With r2SCAN+rVV10, we obtain for Ba4CeTh3As8 (R-3m, rhombohedral) a 5p orbital population per Ba atom (occupied states) of 6.0, a centre of gravity of the occupied Ba 5p states with respect to the top of the valence band of -12.75 eV, a 5d orbital population per Ce atom (occupied states) of 2.2, a 4f orbital population per Ce atom (occupied states) of 1.0, a centre of gravity of the occupied Ce 4f states with respect to the top of the valence band of -0.52 eV and a 6d orbital population per Th atom (occupied states) of 2.4.